Computed values

r2SCAN+D3(BJ) predicts that Al2TeSe [No. 187] has a formation energy of -0.59 eV/atom.